Calculated properties

r2SCAN+rVV10 run on LaRhPdIn2 (P4/nmm) finished: calculated band gap = 0.00 eV
r2SCAN+rVV10 run on Au4Ag3Cd2 (C2/m) finished: calculated band gap = 0.00 eV
r2SCAN+SOC run on W8Ru (110) surface (I4/mmm), 13.3 Å film finished: calculated band gap = 0.00 eV
HSEsol run on Zn3SSeTe (100) surface (Imm2), 10.1 Å film finished: calculated band gap = 2.33 eV
HSE06 run on RhCo (110) surface (P4/mmm), 9.2 Å film finished: calculated band gap = 0.00 eV
HSE06 run on ordered ScCu2Al2.5Ga0.5 (Cmmm) finished: calculated band gap = 0.00 eV
HSE06+D3 run on ordered PtS0.75Se1.25 (Cm) finished: calculated band gap = 0.44 eV
HSE06 run on K2MgH4 (I4/mmm) finished: calculated band gap = 4.50 eV
HSE06 run on WPd5Cu4 (P4/mmm), (110) surface, 3.9 Å film finished: calculated band gap = 0.00 eV
HISS run on HfZr2S2Te3Se (Cm) (remark: doubtful) finished: calculated band gap = 0.53 eV
optB88-vdW run on CaY3Bi4 (P2/c) finished: calculated band gap = 0.00 eV
r²SCAN run on VNi5 (Cmmm) finished: calculated band gap = 0.00 eV